Calculated properties

Task: estimate the PBEsol result for ordered Zr0.5Ti0.5N (space group P4/mmm, No. 123).
Answer: DOS near EF (about ±0.4 eV) 0.420 states/eV per atom, shear modulus (VRH average) 173.1 GPa, Hill-averaged Young's modulus 429.5 GPa, maximum zone-centre vibrational frequency of the computational cell 581.3 cm-1, ΔE_mix vs. Fm-3m TiN and Fm-3m ZrN 82.92 meV per atom and Poisson's ratio νH in the Hill approximation 0.241